compound & symmetry & case & functional & result \\
\hline
Ce₂S₂Te & P3̄m1 & on the lattice of Lu2S2Te & PET-OMat-S (machine-learned potential) & modulus of rigidity (Hill average) 26.67 GPa; Hill-averaged Young's modulus 70.89 GPa; stiffness matrix element C11 94.10 GPa; stiffness matrix element C12 61.84 GPa; stiffness matrix element C13 51.80 GPa; stiffness matrix element C33 102.3 GPa \\
RhZn7 & Fm-3m & - & DFT-PBEsol & modulus of rigidity (Hill average) 43.41 GPa; Hill-averaged Young's modulus 116.7 GPa; stiffness matrix element C11 154.0 GPa; stiffness matrix element C12 110.0 GPa; stiffness matrix element C44 68.22 GPa; Poisson's ratio (Voigt–Reuss–Hill average) 0.344 \\